Computed values

DFT (r2SCAN) run on interstitial O in amorphous In-Zn oxide (In:Zn = 5:1), charge -1, with O bonded to In at 2.15 Å, In at 2.17 Å, In at 2.19 Å, In at 2.35 Å (remark: a learned potential made the glass; a lower form of another sort isn't counted) finished: net Bader charge of that oxygen atom = -1.18 e
r2SCAN on r2SCAN+rVV10 geometries run on 2H-MoS2 (space group P63/mmc) with Nb replacing 2% of the Mo atoms (3.7×10²⁰ cm⁻³), layered crystal in bulk form, neutral dopant superlattice, r2SCAN+rVV10 cell parameters of the undoped host, SOC excluded (remark: not checked against measurements) finished: Ω_cell × rms hole–dopant matrix element Mkk′ for k and k′ 0.46 Å⁻¹ apart at 0.31 eV from the band edge = 100 eV Å³
HISS run on gallium(III) nitride, Na_Ga, overall spin moment 3 μB when the defect charge is +1, 2 μB when it is 0 (remark: the spin is unsure; from an extrapolated curve; such barriers missed their lab check, and real ones can be far lower) finished: classical barrier for electron capture at charge state +1 (configuration-coordinate diagram) = 2.13 eV, classical activation energy for hole capture at charge 0, from the CC diagram = 0.01 eV
r2SCAN-D4//ωB97X-D3(BJ) run on gas-phase dissociative electron attachment e⁻ + SnEtCl3 → SnCl3⁻ + C2H5 (remark: not checked against measurements) finished: thermodynamic threshold (T = 0 K) = -1.52 eV
rev-vdW-DF2 run on C2H6(ads) → 2 CH3(ads) on Al3Ta(110) with Al termination (remark: not checked against measurements) finished: ΔrE for separately adsorbed species = 0.16 eV
LC-ωPBE-D3(BJ)/SMD//B3LYP-D4 with no outer waters run on conversion of [Cu(C2H3N3)(H2O)2]⁺ plus C2H3N3 to [Cu(C2H3N3)2]⁺ plus 2 H2O in aqueous medium, ligand, in any protonation state: 1,2,4-triazole (remark: the same calculation in ωB97M-V/SMD missed its lab check; the method's mean absolute error on like measurements is 8.8 log units) finished: decadic logarithm of the complexation constant at 25 °C = 6.2
DD-RSH-CAM run on gallium antimonide, O_Sb (remark: an unsure finite-size correction; spin-orbit coupling matters here, and is left out; this method missed its lab check) finished: (1-/1+) charge transition level above the VBM = 0.26 eV, (1-/1+) charge transition level below the CBM = 0.75 eV
r2SCAN + a Boltzmann size-effect model run on C14 Laves phase Mg2Cu3Si, (10-11) surface orientation, in-plane transport direction orthogonal to [-12-10], no grain boundaries, purely diffuse surface scattering (remark: not checked against measurements; its bulk resistivity comes from a calculation that missed its lab check) finished: ρ(295 K) of a square wire, w = h = 5 nm = 24.3 μΩ·cm, ρ(295 K) of a square wire, w = h = 10 nm = 15.5 μΩ·cm, ρ(295 K) of a square wire, w = h = 20 nm = 10.7 μΩ·cm
B2GP-PLYP-D3(BJ)//ωB97X-D3(BJ) run on gas-phase electron-impact dissociative ionization e + BO2 → BO⁺ + O + 2e (remark: not checked against measurements) finished: thermodynamic threshold (T = 0 K) = 18.46 eV
r2SCAN+rVV10 run on clean (110) facet of W, reaction HfCp(NMe2)3 → C11H22HfN3* + H* (by C-H scission; HfCp(NMe2)3 = (cyclopentadienyl)tris(dimethylamido)hafnium) at a full inhibitor layer of hexafluoroacetylacetone (enol) (bound by Hhfac → C5HO2F6* + ½ H2; 2.0 per nm²), less one molecule per cell,, 1.48 nm² periodic slab model (remark: an unconfirmed saddle) finished: dTS(C–H), reacting atoms = 1.56 angstrom, dTS(H–W), reacting atoms = 1.82 angstrom, dTS(C–W), reacting atoms = 2.22 angstrom
HSE06 on r2SCAN+rVV10 geometries run on wurtzite AlN co-doped with Ca (16.7% of cation sites) and Ti (16.7% of cation sites), σ = 0, Al32Ca8Ti8N48 SQS (one configuration), homogeneous P reversal, wurtzite → h-BN-like → inverted wurtzite (remark: not checked against measurements) finished: energy barrier for polarization reversal = 174.6 meV per formula unit
RPBE on r2SCAN geometries run on Ta4N3 (I4/mmm), Cu on N's site, an ordered alloy, the lowest of the inequivalent sites (remark: not checked against measurements) finished: dissolution energy of Cu with bulk Cu and N2 as reference states = 4.96 eV
HSE06 on r2SCAN+rVV10 geometries run on calcium-doped HfO2, monoclinic P21/c polymorph, 3.12% cation-site substitution, 1.56% of O sites vacant as compensation, -1% biaxial strain relative to the polar phase's (111) plane, lowest-energy orientation for this phase, one Hf31CaO63 SQS cell (remark: not checked against measurements; the monoclinic phase is strongly distorted) finished: HOMO offset relative to the polar Pca2_1 film, with levels aligned at the anions = -0.01 eV, conduction band edge relative to that of the polar Pca21 film, with levels aligned at the anions = 0.21 eV
HSE06-D3//r2SCAN+rVV10 run on W(NtBu)2(NMe2)2 adsorbed on β-Si3N4(0001) with 6.0 OH and 6.0 NH per nm², coverage 0.67 per nm², intact (remark: not checked against measurements; the surface is metastable, as it has a lower form) finished: E_slab+ads − E_slab − E_ads,free = -1.09 eV
LAK on r2SCAN geometries run on low-density amorphous structure of InGaZnO4 at 5.24 grams per cubic centimetre, O atom (bonded to 2 In, 1 Ga and 1 Zn; 3.44 Å from the defect) at interstitial H (charge -1; as a hydroxyl; nearest metals Ga at 2.3 Å, Zn at 2.6 Å, Ga at 2.7 Å, Ga at 3.0 Å and In at 3.6 Å) (remark: such values missed their lab check; a learned potential made the glass; metals trap two of the electrons, and in HSE06 such forms are almost never as stable as charge +1) finished: ¹⁷O NMR quadrupolar coupling parameter C_Q = -2.30 MHz
r2SCAN on HSE06 geometries run on α-aluminum oxide, C_Al-H_i associate, charge -1, spin 1/2, about C1 symmetry, nucleus: C with 1 H at 1.05 Å and 2 O at 1.40 to 1.42 Å, part of the defect and with the most spin (remark: this charge is never the stable one; in a test radical the isotropic part was over 25% off the all-electron value) finished: A_iso(¹³C) = 501 MHz, ¹³C anisotropic hyperfine parameter b (A∥ = a + 2b) = 80.6 MHz